Simulation summary

BeTe (F-43m), +2.25% shear strain between [110] and [001] by r2SCAN => strain energy E$_s$ 1.870 meV atom⁻¹, σ$_{shear}$ 1.174 GPa
cubic Ta (No. 227) by HSEsol => DOS within ~0.2 eV of E$_F$ 0.612 states/eV per atom